Compound; Symmetry; Method; Volume [Å³ per atom]
tetragonal TiPtHg; #129; LDA; 16.5
Y4N2Br5Cl; Cm; HSE06; 27.7